According to r2SCAN+U, Na2TlNiO4 (P2/m) has a formation energy of -1.2 eV/atom. According to r²SCAN, Ru2TiGa (P4/mmm) has a formation energy of -0.7 eV/atom. According to r²SCAN, tetragonal VWRh2 (P4/mmm, #123) has a formation energy of -0.3 eV/atom. At the r²SCAN level, SrAu3Si (I4mm) shows a formation energy of -0.6 eV/atom. According to r²SCAN, La2Cu3Ge (Fmmm) has a formation energy of -0.4 eV/atom. According to r2SCAN+rVV10, monoclinic La4AsPSe2 (P2/m, #10) has a formation energy of -2.1 eV/atom. According to r²SCAN, tetragonal K2SrPuF8 (I-4m2, #119) has a formation energy of -3.8 eV/atom. According to r²SCAN, orthorhombic Sc11Cu4Zn9 (Cmmm, #65) has a formation energy of -0.3 eV/atom. According to r²SCAN, tetragonal ScCoNiSi2 (I-4m2, #119) has a formation energy of -0.8 eV/atom. At the r²SCAN level, hexagonal Dy12Re5C15 (P-62m, #189) shows a formation energy of -0.5 eV/atom. At the r²SCAN level, monoclinic Nb5VRu4 (C2/m, #12) shows a formation energy of -0.3 eV/atom. According to r2SCAN+U, orthorhombic Tl2NiCl3F (Immm, #71) has a formation energy of -1.4 eV/atom.